Computed values

ScPd₂Sb (space group Immm, orthorhombic) / MN15-L / theoretical VBM–CBM gap 0.0 eV